| Formula | Symmetry | Case | Method | Remark | Result |
|---|---|---|---|---|---|
| fluorinated β-Ga2O3 (010) surface with an F coverage of 11.6 nm⁻² | - | reaction Ga* + 3 F* + 2 Htfac(g) → Ga vacancy + GaF(tfac)2(g) + 2 HF(g) (tfac = trifluoroacetylacetonate) at a top Ga atom (originally bonded to 3 F and 2 O), 1.37 nm² supercell | r2SCAN+rVV10 | this method missed its lab check on which materials etch; the surface is metastable, as it has a lower form | overall reaction energy per atom removed 3.90 eV |
| gaseous PtCl | - | name: platinum monochloride | ωB97M-V//ωB97X-D3(BJ) | - | Pt 5d share of the extra electron's orbital in the relaxed anion 53 %; Pt 6s share of the extra electron's orbital in the relaxed anion 43 %; root-mean-square radius of the extra electron's orbital in the relaxed anion 1.5 Å |
| solid Sn(C9H18NO)(hmds) (C9H18NO has SMILES CC(C)(C)N=C([O-])C(C)(C)C) | - | 4 formula units per primitive cell of the P21/c molecular crystal | rev-vdW-DF2 | this method missed its lab check on differences between like compounds; this functional's sublimation energies depend on the pseudopotentials | static sublimation energy (no vibrations) 122.1 kJ/mol; sublimation enthalpy at 298 K (estimated as the static energy minus 2RT) 117.2 kJ/mol; energy to separate the crystal into unrelaxed molecules 129.7 kJ/mol; energy change of a free molecule on relaxing from its shape in the crystal -7.5 kJ/mol |
| Mo native oxide, modeled as a-MoO3 with 4.1 OH/nm² | - | reaction O-H* + HfI4 → O-HfI3* + HI, 1.46 nm² surface unit cell, gas-phase pressure of 10 Pa | transition-state theory on r2SCAN+rVV10 | this method missed its lab check on sticking probabilities; one patch of a glass that a learned potential made | log10 of the reverse rate constant in s⁻¹ (250 °C) 8.5; log10 of the reaction probability per collision (250 °C) 0.0 |
| isolated Ne atom on suspended monolayer h-BN with one N monovacancy | - | permeation TS, relaxed defect asymmetric about the sheet plane, one side designated upper | RPBE-D3(0) on r2SCAN+rVV10 geometries | - | net spin moment 1 μB |
| aqueous Si–N bond cleavage in Si(NH2)3-NH2 (Si3N4 cluster model) by H2O with the assistance of HF | - | 1 M etchant, 3 more waters treated explicitly, associative channel | r2SCAN-D4/SMD//B3LYP-D4 | this method missed its lab check | Gibbs energy of the reactant complex relative to the separated reactants (25 °C) -9.7 kJ/mol; Gibbs energy of the first transition state relative to the separated reactants (Si-O forms, 25 °C) 15.4 kJ/mol; Gibbs energy of the first intermediate relative to the separated reactants (adduct, 25 °C) -17.6 kJ/mol; Gibbs energy of the second intermediate relative to the separated reactants (adduct, 25 °C) -16.2 kJ/mol; Gibbs energy of the second transition state relative to the separated reactants (2 H transfers, 25 °C) -7.1 kJ/mol; Gibbs energy of the third intermediate relative to the separated reactants (adduct, 25 °C) -17.7 kJ/mol |
| elementary step H2* + O* → OH* + H* on tetragonal WSi2(112) with Si termination | - | - | r2SCAN+rVV10//rev-vdW-DF2 | not checked against measurements; the surface itself rearranges | reaction energy (each species adsorbed separately) -1.10 eV |
| pyridine adsorbed on Ru(0001), with a full layer of H in fcc hollows | - | molecular adsorbate, areal density 0.99 nm⁻² | RPA@PBEsol//r2SCAN+rVV10 | not checked against measurements | adsorption energy (negative if bound) -0.41 eV |
| 5-layer stack of WS2 in AbA CaC BcB AbA BaB stacking | - | bottom-up stacking notation, uppercase anions | rev-vdW-DF2 with spin-orbit coupling | not checked against measurements | conduction band minimum relative to the vacuum above (at 0.53 of the way from Γ to K) -4.340 eV; share of the conduction band minimum on layer 1 from the bottom 2 %; share of the conduction band minimum on layer 2 from the bottom 10 %; share of the conduction band minimum on layer 3 from the bottom 30 %; share of the conduction band minimum on layer 4 from the bottom 47 %; share of the conduction band minimum on layer 5 from the bottom 10 % |
| alpha-quartz SiO2 | P3221 | Re on Si's site, in its lowest form at each charge | HSE | not checked against measurements | relaxation volume (charge 0) 13.3 Å³ |
| monoclinic ZrO2 | P21/c | Cl on O's site next to interstitial O, charge -1, on the O site with 3 Zr at 2.05 to 2.16 Å, atom: Cl with 4 Zr at 2.47 to 2.84 Å and 10 O at 2.53 to 3.05 Å, part of the defect | r²SCAN | - | Bader charge of Cl (ground state) -0.69 e |
| amorphous InZnO_x (In/Zn = 5/1) | - | In atom (bonded to 5 O; 3.11 Å from the defect) at interstitial H (charge -1; as H on metal; nearest metals In at 1.8 Å, In at 2.6 Å, In at 2.7 Å, In at 3.0 Å and In at 3.1 Å) | r²SCAN | not checked against measurements; a learned potential made the glass; usually not the lowest form at this charge; without the cell's charged background, about 0.2 eV higher per unit of positive charge; with the core hole its sign may differ | initial-state In 1s binding-energy shift (relative to its element's mean in the defect-free film) 0.15 eV; initial-state In 1s binding-energy shift (relative to the same atom without the defect) -0.05 eV |
| hydroxylated α-Al2O3(0001), with 15.3 bridging OH per nm² | - | Ti atom (bonded to 4 Cl, and to 3 O of the surface) of intact adsorbed TiCl4, coverage 0.73 per nm² | r2SCAN ΔSCF on r2SCAN+rVV10 geometries | not checked against measurements; less sure, as electrons probably drifted into a level that the hole pulls down; less sure for a transition metal in a compound | core-level Ti 2p3/2 binding-energy shift (relative to Ti bonded to 4 Cl in gaseous TiCl4) -2.88 eV; final-state (screening) part of the Ti 2p3/2 shift (relative to Ti bonded to 4 Cl in gaseous TiCl4) -1.55 eV |
| amorphous InGaZnO4 of low density (5.53 g/cm³) | - | O atom (bonded to 3 In and 1 Zn; 2.21 Å from the defect) at an O vacancy (charge +2; the missing O was bonded to 3 In and 1 Ga; nearest metals Ga at 2.1 Å, In at 2.4 Å, In at 2.4 Å, In at 2.6 Å and In at 3.1 Å) | r²SCAN | not checked against measurements; a learned potential made the glass; without the cell's charged background, about 0.2 eV higher per unit of positive charge; with the core hole its sign may differ | initial-state O 1s binding-energy shift (relative to its element's mean in the defect-free film) 0.61 eV; initial-state O 1s binding-energy shift (relative to the same atom without the defect) 0.84 eV |
| GaN | - | point defect Rh_{Ga}, total magnetic moment 1 μB for q = +1 and 2 μB for q = 0 | HSE | such values missed their lab check | relaxation energy (charge +1, from the geometry of charge 0) 0.58 eV; Huang Rhys factor (charge +1, from the geometry of charge 0) 12; effective phonon energy (charge +1, along the +1/0 configuration coordinate) 43 meV; relaxation energy (charge 0, from the geometry of charge +1) 0.63 eV; Huang Rhys factor (charge 0, from the geometry of charge +1) 13; effective phonon energy (charge 0, along the +1/0 configuration coordinate) 44 meV |
| an isolated pair of neutral Mg and Ar atoms | - | lowest electronic state found, relative to the separate atoms | scalar-relativistic MP2 | not checked against measurements | interaction energy (0.4 Å apart) 1056.2 eV; interaction energy (0.45 Å apart) 786.0 eV; interaction energy (0.5 Å apart) 580.0 eV; interaction energy (0.6 Å apart) 332.4 eV; interaction energy (0.7 Å apart) 205.2 eV; interaction energy (0.8 Å apart) 135.6 eV |